Computed values

| Compound | System | Theory | Remark | Result |
|---|---|---|---|---|
| film of CaSe (100) on Sr₂Nb₂O₇ (010) | - | r2SCAN+rVV10 | - | W_sep 0.51 J/m^2; smallest cross-interface atomic separation 2.41 Å; interface dipole Δ 0.25 eV |
| film of Ti₃Pd₅ on c-BN (001) | - | r2SCAN with HSE06 band edges | this method failed its lab check | n-type Schottky barrier 3.15 eV; p-type Schottky barrier 2.63 eV |
| GeH on PtSTe | - | r2SCAN+rVV10 with HSE06 band edges | - | band offset CBM(GeH) − CBM(PtSTe) 0.556 eV |
| film of RuGa on ZnTe (110) | - | DFT-r2SCAN | - | interface energy E_int 0.88 J/m^2 |
| crystalline Zr₃TiC₄ gate electrode on a-Al₂O₃, interfacial oxygen 7 nm⁻² | - | DFT-r2SCAN | a learned potential made the glass; this method failed its lab check | effective work function 4.444 eV |
| film of Pt₂Si on Si (001), with interfacial Te | - | r2SCAN with HSE06 band edges | this method failed its lab check | n-type Schottky barrier 0.58 eV; p-type Schottky barrier 0.54 eV |
| W(110) on CdF2(111) (fluorite structure) | - | r2SCAN+rVV10 | - | interfacial distance 1.81 Å |
| Ti (10-10) contact to PdS (001) | - | r2SCAN+rVV10 with HSE06 band edges | this method failed a lab check: a barrier's change between two metals on one substrate | n-type Schottky barrier -0.15 eV; p-type Schottky barrier 1.03 eV |
| Au gate electrode on a-ZrO₂ | - | DFT-r2SCAN | a learned potential made the glass; this method failed a lab check: effective work function on HfO₂ | effective work function 4.901 eV |
| vertical SnS/GeS heterostructure of monolayers | - | r2SCAN+rVV10 with HSE06 band edges | - | band offset CBM(SnS) − CBM(GeS) 0.092 eV |
| AlGaN (Al fraction 0.75)–AlGaN (Al fraction 0.875) heterointerface grown on GaN(0001) | - | HSE06+SOC | this method failed a lab check: barrier for holes | band offset VBM(Al₀.₇₅Ga₀.₂₅N) − VBM(Al₀.₈₇₅Ga₀.₁₂₅N) 0.048 eV |
| film of Y on InP (110) | - | r2SCAN with HSE06 band edges | this method failed a lab check: a barrier's change between two contacts on one III–V crystal; this method failed a lab check: a barrier's change between two nitrides or other such compounds on Si or Ge | n-type Schottky barrier -0.18 eV; p-type Schottky barrier 1.52 eV |
| amorphous Mg1O0.86N0.1 on Si | - | r2SCAN with hybrid band edges | a learned potential made the glass; this method failed its lab check | conduction-edge offset (Mg₁O₀.₈₆N₀.₁ relative to Si) 0.842 eV; valence-edge offset (hole barrier) 2.226 eV |
| TiN(001) film on In₀.₅Ga₀.₅As(001) substrate, Sb on the As site at the interface | at a coverage of 0.72 × 10¹⁴ atoms cm⁻² | DFT-r2SCAN | an idealized interface; this method failed its lab check on Si and Ge | energy of segregation to the interface from within In₀.₅Ga₀.₅As -0.35 eV |
| film of Ca₅Au₃ on Si (111) | - | DFT-r2SCAN | - | interface energy E_int 0.20 J/m^2 |
| film of Ca₂AsI (0001) on CaMg₂As₂ (0001) | - | r2SCAN+rVV10 | - | W_sep 0.22 J/m^2; smallest cross-interface atomic separation 3.04 Å; interface dipole Δ -0.59 eV |